ZrTe3(001) surface (#11); rev-vdW-DF2; workfunction 5.1 eV